Computed values

Compound; Space group; Case; Functional; Interatomic distance of the most elongated Pd-Si neighbor pair at 0% strain in tension [Å]; Interatomic distance of the most elongated Pd-Si neighbor pair at 1% strain in tension [Å]; Interatomic distance of the most elongated Pd-Si neighbor pair at 2.5% strain in tension [Å]; Interatomic distance of the most elongated Pd-Si neighbor pair at 5% strain in tension [Å]; Interatomic distance of the most elongated Pd-Si neighbor pair at 7.5% strain in tension [Å]; Interatomic distance of the most elongated Pd-Si neighbor pair at 10% strain in tension [Å]
orthorhombic palladium monosilicide (PdSi); Pnma, No. 62; MnP structure with b < a < c, under uniaxial tensile stress in the [001] direction; DFT (r2SCAN); 2.528; 2.540; 2.556; 2.585; 2.619; 2.656